First-principles data

- β-Ga2O3–β-AlInxGa1−xO3 (x = 0.25) heterointerface, (010) orientation, at the in-plane lattice constant of β-Ga2O3: a dielectric-dependent hybrid with spin–orbit coupling electron barrier from the first layer into the second 0.623 eV, calculated first layer's gap 5.04 eV, calculated second layer's gap 5.73 eV
- Chevrel-phase Mo3Te4(10-11) on cubic potassium chloride (100): r2SCAN+rVV10 shortest distance across 2.66 Å, interface dipole 1.04 eV
- Im-3m Fe(100) on Fm-3m NaCl(100): r2SCAN+rVV10 shortest distance across 3.33 Å, interface dipole 0.851 eV
- P4/mbm V3B2(100) on P42/mnm MgSb2O6(001): r2SCAN+rVV10 shortest distance across 1.80 Å, interface dipole -1.60 eV